formula	space group	system	theory	result
ZnCdS2	-	(110) surface slab, t_film ≈ 10 Å, surface ∥ parent {21-30}_hex	HISS	calculated smallest direct gap 3.230 eV
ZrTl4Se4	No. 12	free-standing 2D crystal, layer number N = 1	r²SCAN+rVV10	mean distance to the nearest neighbour 2.831 Å; height between the outermost atoms 5.117 Å; lattice constant a 3.959 Å; lattice constant b 18.23 Å